Computed values

formula, symmetry, system, theory, remark, result
subsurface O interstitial in Ru/Si-terminated RuSi(110) with the CsCl structure, -, "9.6 O/nm² adlayer (7 per cell), weakest-bound atom placed in its most stable position at most 2.15 Å beneath the surface, all others adsorbed", rev-vdW-DF2, "the layer reconstructs the surface, and other reconstructions may be lower; a whole plane shifted sideways, so it may depend on the slab's size; metastable, as a structure with another adatom moved lies lower", height of the oxygen atom over the uppermost atoms of the pristine surface -0.17 Å; nearest-neighbor O–Si distance 1.66 Å; nearest-neighbor O–Ru distance 2.11 Å; distance d_O–O to the nearest neighbouring O of the overlayer 2.43 Å; Bader effective charge of O -1.34 e
amorphous Ga-Zn mixed oxide with a molar Ga-to-Zn ratio of 2:1, -, "O atom (bonded to 2 Ga and 1 Zn; 3.54 Å from the defect) at interstitial H (charge -1; as H on metal; nearest metals Ga at 1.6 Å, Ga at 3.3 Å, Ga at 3.4 Å, Ga at 3.5 Å and Ga at 3.5 Å)", r²SCAN, such values missed their lab check; a learned potential made the glass; usually not the lowest form at this charge, ¹⁷O NMR quadrupolar coupling parameter C_Q 4.67 MHz; asymmetry η_Q of the quadrupole coupling tensor 0.67
restructured clean β-Si3N4(0001) after a surface uptake of 0.7 HF nm⁻², -, A = 1.50 nm² per surface cell, RPBE//r2SCAN+rVV10, -, "change in vacuum level on surface modification, aligned to the potential in the slab interior -0.19 eV"
2H-AlN, -, "Ti substituting for Al, charge -1, spin 1, about C3v symmetry, nucleus: Al with 4 N at 1.83 to 1.90 Å, 3.15 Å from the atom with the most spin, mean of 6 alike", HSE, -, ²⁷Al quadrupolar coupling constant -4.28 MHz; asymmetry of the EFG tensor 0.54; Voronoi atomic spin population ρ 0.009 electrons; s-orbital spin population in the atom's PAW sphere 0.002 electrons; l = 1 component of the spin population in the atom's PAW sphere 0.002 electrons; d-orbital spin population in the atom's PAW sphere 0.001 electrons
amorphous HfO2/amorphous InGa3Zn2O8 heterostructure, -, O atom (bonded to 3 Hf at 2.08 to 2.21 Å; 2.4 Å from the defect's centre; 1.6 Å into the amorphous HfO2 from the interface) at an O vacancy (charge 0; 1.1 Å into the amorphous HfO2 from the interface) in a stack, HSE, one small model of the interface, ground-state O partial charge from intrinsic atomic orbitals -0.81 e
amorphous In-Zn mixed oxide with a molar In-to-Zn ratio of 5:1, -, "O atom (neighbours In at 2.11 Å (which has 5 O), In at 2.12 Å (5 O), In at 2.23 Å (6 O), In at 2.27 Å (6 O); 3.8 Å from the defect) at an O vacancy (charge +2; the missing O was bonded to 3 In; nearest metals In at 1.9 Å, In at 2.1 Å, In at 3.0 Å, In at 3.6 Å and In at 3.7 Å), broadening = 1 eV, energy calibrated to expt. ZnO peak", r2SCAN with half a core hole, such values missed their lab check; a learned potential made the glass; includes a lasting rearrangement of the glass, "O K-edge absorption onset at a cross section of 0.25 Mb 531.32 eV; center of mass of the O K-edge XAS spectrum between 528 and 548 eV 538.52 eV; location of the 1st of 3 maxima in the O K-edge absorption cross-section 533.0 eV; position of the 2nd of 3 oxygen K-edge absorption peaks 538.6 eV; E_peak (O K-edge absorption, peak 3 of 3) 542.6 eV"
sapphire (Al2O3), -, "Os substituting for Al, charge 0, spin 1/2, about C3 symmetry, nucleus: Os with 6 O at 2.02 to 2.04 Å, part of the defect and with the most spin", HSE, "transition-metal guests' couplings missed their lab check; the orbital term is left out, and may be large; the isotropic part lacks core polarization; in a test radical the isotropic part was over 25% off the all-electron value", dipolar hyperfine coupling constant T of ¹⁸⁹Os (A_∥ = A_iso + 2T) 79.9 MHz
β-ZrF4(100) with one added ZrF4 unit, -, "ligand transfer F* + AlCl(CH3)2 → Cl* + AlF(CH3)2, which hands Cl to the added Zr atom (originally bonded to 6 F; already with 1 Cl in place of as many F), 1.54 nm² cell", ωB97M-V//r2SCAN+rVV10, r2SCAN+rVV10 missed its lab check on barriers; a lower path may exist, ΔE‡ relative to the adsorbed state 0.92 eV; transition-state energy relative to the separated reactants -0.66 eV; reverse barrier from the adsorbed products 0.71 eV
cubic In2O3, -, "pair made of Mg substituting for In and Mo substituting for In, charge +1, spin 1/2, on the In site with 6 O at a mean 2.18 Å and the In site with 6 O at a mean 2.19 Å, about C1 symmetry, nucleus: In with 6 O at 2.11 to 2.43 Å, 3.41 Å from the atom with the most spin", r2SCAN on HSE06 geometries, -, ¹¹⁵In nuclear quadrupole coupling constant 116 MHz; Voronoi atomic spin population ρ 0.002 electrons
HfZrO4, "Pc, No. 7", "Y substituting for Zr, polar orthorhombic phase, Hf and Zr in alternate (001) planes, charge 0, spin 1/2, about C1 symmetry, nucleus: Hf with 7 O at 2.09 to 2.24 Å, 2.11 Å from the atom with the most spin", HSE, "a lower, rearranged state exists; the isotropic part lacks core polarization", ¹⁷⁷Hf Fermi contact hyperfine interaction -18.9 MHz; ¹⁷⁷Hf dipolar HFC A_dip (A∥ = A_iso + 2A_dip) -0.63 MHz
Si(100)-(2×1) passivated with one Cl per dimer atom (two per dimer), -, "etch step (*O)2(*SiCl)SiCl + Cl(g) → (*O)2SiCl2 + *SiCl• (Cl• breaking the Si-Si dimer bond; O inserted in two of its back bonds), A = 1.18 nm² per surface cell", HSE06-D3(BJ)//r2SCAN+rVV10 with a CCSD(T) cluster correction, this method missed its lab check on barriers; a lower path may exist; its electronic state is in doubt; semilocal DFT tends to lower or remove radicals' barriers; without the halogen atom's spin-orbit coupling, transition-state energy relative to the separated reactants 0.60 eV
interstitial F at the coincidence interface of Al-terminated θ-CuAl2(001) with N-terminated WC-type TaN(0001), -, "one solute atom per 1.08 nm², matched at 3:15 surface cells, rotated by 15°, TaN strained by 0.1% and -3.7%", RPBE, "the same calculation in r2SCAN missed its lab check; an idealized interface, with no sites tried inside the TaN; it's nearly two separate defects in one place; the fracture surfaces are metastable; the conductor would break within itself first", "Rice-Wang ΔW_sep per solute, solute retained on the cleaved TaN surface (< 0 embrittling) -1.72 eV"
RuAl, Pm-3m, "free-standing 1.12 nm thick (111) film, 13 atomic layers, both faces Al-terminated, with 6.5 O atoms/nm² adsorbed in an ordered layer on the top face", PBEsol on rescaled r2SCAN geometries, -, density of states at the Fermi energy per conductor atom 0.893 states/(eV atom)
Ru(0001) with 1 ML of H in fcc sites, -, "surface Ru atom (bonded to 4 H and 9 Ru; 0.1 Å above the adsorbate-free surface's top heavy atom) beside intact adsorbed CF, 0.99 nm⁻² coverage", RPBE ΔSCF on r2SCAN+rVV10 geometries, "its lab check passed, but had no case like this; at best metastable, as a reacted form is lower; a bond of the surface opens", "binding energy of the Ru 3d5/2 photoemission line (zero at the Fermi level, calibrated using one measured line) 279.94 eV; Ru 3d5/2 relative binding energy (substrate line set to zero) -0.06 eV"
a-InGaZnO4 with 6.9 surface OH sites per nm², -, "band of the O-H stretch of weakly hydrogen-bonded OH bonded to Ga and W (one mode per cell) at the reacting site before the step O-H* + O-WF5* → (O)2WF4* + HF (earlier: WF6 binds at O-H and loses F as HF), A_cell = 1.2 nm²", rev-vdW-DF2, "one small patch, and a learned potential made the glass", average length of the bonds undergoing the stretching vibration 0.982 Å
rhombohedral perovskite LaAlO3, -, "pair made of Ca substituting for La and Mg substituting for Al, energetically preferred configuration in each charge state", HSE, "rough, as the host's stress is far from linear; the pair may not be bound; it may have changed its form; not checked against measurements", "strain-induced shift in formation energy under -2% in-plane biaxial strain on (001), q = -2, E_F = E_VBM 153 meV"
hafnon (HfSiO4), -, "pair made of a Si-on-Hf antisite defect and interstitial H, energetically preferred configuration in each charge state", DD-r2SCAN, the supercell may bias an open shell's anisotropy; not checked against measurements, "minimum principal component of the elastic dipole tensor, charge state +2, Fermi level at the valence band maximum (positive for expansion) -17.5 eV; second-largest principal value of the elastic dipole tensor P_ij at q = +2 with the Fermi level at the valence band edge (positive sign for expansion) -7.4 eV; largest eigenvalue of the defect force-dipole tensor at charge +2, with the Fermi level at the valence band edge (positive when the defect expands the lattice) 12.5 eV"
atomic N on the Al-terminated γ-TiAl(110) surface, -, "indices of the four-atom cell, the most weakly bound atom of an adsorbed layer of 4.4 N atoms/nm² (3 per cell), with the others left on the surface, most stable site", rev-vdW-DF2, -, largest shift in a host atom's position caused by all nitrogen atoms in the cell 0.52 Å; substrate deformation energy per supercell caused by all its N atoms 1.05 eV
the reaction HI* → H* + I* on Si-terminated PtSi(011) (axes b < a < c) precovered with 6.3 I per nm², -, 1.58 nm² cell, optB88-vdW//rev-vdW-DF2, not checked against measurements; the surface itself rearranges, "reaction energy E_rxn, non-interacting separate adsorbates 0.08 eV"
"diamond(100)-(2×1), with one H on each dimer atom", -, "etch step H2O2(g) → H2O (near the surface, with no covalent bond to it) + O (on a further C and a further H), with the surface's C-H parted (the first reaction of H2O2 near the C-C back bond of (*C)2(*CH)CH), 1.01 nm² cell", ωB97M-V//r2SCAN+rVV10, not checked against measurements, energy of adsorption before the reaction step (negative if bound) -0.22 eV; energy change from the separated reactants to the product -3.20 eV
"P21/c Hf0.5Zr0.5O2 co-doped with 6.25% Gd and 3.12% Ti on the cation sublattice, charge-compensated by vacancies on 1.56% of O sites", -, "0 GPa, Zr15Hf14Gd2TiO63 quasirandom supercell, single configuration", GGA-PBEsol, not checked against measurements, one third of the trace of the optical dielectric tensor 5.11
amorphous In-Ga mixed oxide with a molar In-to-Ga ratio of 1:5, -, "H atom (neighbours Ga at 1.66 Å (which has 4 O), Ga at 1.99 Å (4 O); nearest O at 2.37 and 2.43 Å) at an O vacancy holding one H (charge 0; as H on metal; the missing O was bonded to 4 Ga; nearest metals Ga at 1.9 Å, Ga at 2.1 Å, Ga at 2.5 Å, Ga at 2.5 Å and Ga at 2.6 Å)", r²SCAN, not checked against measurements; a learned potential made the glass; it may ionize in a larger cell; this form is never the stable one in HSE06, Fermi contact term of the ¹H hyperfine interaction 100 MHz; ¹H A-tensor principal value (smallest by absolute value) 97.0 MHz; intermediate-magnitude principal value of the ¹H hyperfine tensor 98.0 MHz; largest-magnitude principal value of the ¹H hyperfine tensor 106 MHz
reaction AlH3(N(CH3)3)* → AlH2(N(CH3)3)* + H* on Al-terminated θ-CuAl2(001) precovered with 1.1 iPr-amd per nm², -, "1.83 nm² cell, iPr-amd: N,N'-diisopropylacetamidinate", harmonic transition-state theory on r2SCAN+rVV10//rev-vdW-DF2, "the same calculation in rev-vdW-DF2 missed its lab check on clean surfaces' barriers; the saddle is mainly another motion than the bond's breaking; may be too fast, as any rise to the separated fragments isn't counted", "decadic logarithm of the forward rate coefficient in s⁻¹ at 200 °C 7.2; decadic logarithm of the forward rate coefficient in s⁻¹ at 300 °C 8.3; decadic logarithm of the forward rate coefficient in s⁻¹ at 400 °C 9.1; log10 of the reactive sticking coefficient at 300 °C, neglecting site blocking by the layer 0.0"
amorphous Ga2O3, -, "Ga atom (neighbours O at 1.81, 1.92, 1.97 and 2.05 Å; H at 1.70 Å; nearest metal Ga at 3.01 Å; 1.7 Å from the defect) at an O vacancy holding one H (charge 0; as H on metal; the missing O was bonded to 3 Ga; nearest metals Ga at 1.9 Å, Ga at 2.2 Å, Ga at 2.3 Å, Ga at 3.0 Å and Ga at 3.5 Å)", r²SCAN, not checked against measurements; a learned potential made the glass; this method's Ga and In couplings were 30 to 70% too small in two measured radicals; the isotropic part lacks core polarization; this form is never the stable one in HSE06, A_iso(⁶⁹Ga) 198 MHz; smallest-magnitude principal value of the ⁶⁹Ga hyperfine tensor 189 MHz; intermediate-magnitude principal value of the ⁶⁹Ga hyperfine tensor 190 MHz; gallium-69 principal hyperfine parameter A of largest magnitude 214 MHz
"amorphous mixed oxide of indium, gallium and zinc in the atomic proportions 5:1:3", -, "Zn atom (bonded to 5 O; 3.36 Å from the defect) at an O vacancy holding one H (charge +1; as H on metal; the missing O was bonded to 1 In, 1 Ga and 1 Zn; nearest metals Ga at 1.7 Å, Zn at 1.8 Å, In at 2.3 Å, Zn at 3.4 Å and In at 3.5 Å)", LAK on r2SCAN geometries, such values missed their lab check; a learned potential made the glass, ⁶⁷Zn quadrupolar coupling constant C_Q 17.4 MHz
W, "Pm-3n, No. 223", interstitial Si, RPBE on r2SCAN geometries, not checked against measurements, solution energy of Si relative to bulk Si 4.96 eV
ScAl, "Pm-3m, No. 221", "Mn substituting for Sc, element-rich limits at μ_i = μ_i(pure element) or where a vacancy formation energy reaches zero, other compounds neglected", RPBE on r2SCAN geometries, not checked against measurements, "Mn impurity formation energy in the Sc-rich limit, referenced to bulk Mn 0.84 eV; Mn impurity formation energy in the Al-rich limit, referenced to bulk Mn -0.02 eV"
bare MgO(100), -, "surface Mg atom (bonded to 5 O, and to N of the adsorbate; 0.1 Å above the adsorbate-free surface's top heavy atom; one of 3 alike) beside intact adsorbed Hf(NEtMe)4, coverage 0.71 per nm²", HSE06 ΔSCF on r2SCAN+rVV10 geometries, "its lab check passed, but had no case like this; its calibration, in a metal, may not carry over", BE(Mg 2p3/2) relative to E_vac of the surface prior to adsorption (single-line experimental calibration) 53.65 eV
SiO2/Si0.5Ge0.5(001) strained to Si, -, Si atom (bonded to 3 O at 1.62 to 1.66 Å and 1 Si at 2.47 Å; 1.3 Å from the defect's centre; 5.6 Å into the amorphous SiO2 from the interface) at an O vacancy (charge 0; 5.6 Å into the amorphous SiO2 from the interface) in a stack, r2SCAN ΔSCF on HSE06 geometries, atoms' shifts narrowly missed their lab check; one small model of the interface; the alloy is an ordered stand-in; the frozen core made Si's shifts 12% too large in test molecules; includes this model's interface dipole, E_B(Si 2p) − ⟨E_B⟩(Si 2p inside defect-free Si0.5Ge0.5) 3.82 eV
"amorphous mixed oxide of indium, gallium and zinc in the atomic proportions 1:4:1", -, "O atom (bonded to 1 In, 2 Ga and 1 Zn; 3.02 Å from the defect) at interstitial H (charge -1; as a hydroxyl; nearest metals Ga at 2.3 Å, Ga at 2.5 Å, Ga at 2.5 Å, Ga at 2.6 Å and Ga at 2.7 Å)", HSE06 on r2SCAN geometries, "such values missed their lab check; a learned potential made the glass; it may ionize in a larger cell; metals trap two of the electrons, and in HSE06 such forms are almost never as stable as charge +1", ¹⁷O NMR quadrupolar coupling parameter C_Q 1.53 MHz
"HfO2:Tb (Pca2₁, 12.5% cation-site substitution, 3.12% of O sites vacant for charge balance)", -, "zero external stress, single Hf28Tb4O62 SQS cell, concerted ferroelectric switching by O migration across the cation layers via Pbcm", r2SCAN+rVV10, 4f levels left out, saddle-point volume per cation site 33.45 Å3; computed electronic band gap (at the transition state) 3.78 eV
amorphous In-Zn mixed oxide with a molar In-to-Zn ratio of 1:2, -, "O atom (bonded to 2 In and 1 Zn; 3.02 Å from the defect) at an O vacancy (charge +2; the missing O was bonded to 2 In and 2 Zn; nearest metals Zn at 2.2 Å, In at 2.5 Å, In at 2.6 Å, Zn at 2.7 Å and Zn at 3.1 Å)", r²SCAN, such values missed their lab check; a learned potential made the glass, ¹⁷O NMR quadrupolar coupling parameter C_Q 4.38 MHz; asymmetry η_Q of the quadrupole coupling tensor 0.46